First-principles data

formula & space group & system & functional & result \\
\hline
tetragonal La$_{2}$SnSe & No. 141 & (100) face & r2SCAN+rVV10 & vacuum work function 3.49 eV \\
VCoSb & F-43m & (110) surface & r²SCAN & surface energy 1.24 J/m2 \\